theta-Al₂O₃, hafnium substituting for aluminum, charge 0, spin 1/2, on the Al site with 6 O at a mean 1.93 Å, about Cs symmetry, nucleus: Al with 4 O at 1.76 to 1.79 Å, 3.0 Å from the atom with the most spin, mean of 2 alike | DD-PBE0 on HSE06 geometries (remark: the isotropic part lacks core polarization) | isotropic ²⁷Al hyperfine coupling a 8.24 MHz | axial ²⁷Al hyperfine coupling b (A∥ = a + 2b) 5.43 MHz
wurtzite AlN (P63mc), Ge on Al's site next to Zr on Al's site, charge +1, spin 1/2, about Cs symmetry, nucleus: Al with 4 N at 1.87 to 1.93 Å, 3.0 Å from the atom with the most spin | HSE06 hybrid DFT (remark: this charge is never the stable one; the isotropic part lacks core polarization) | isotropic ²⁷Al hyperfine coupling a 20.9 MHz | axial ²⁷Al hyperfine coupling b (A∥ = a + 2b) 0.38 MHz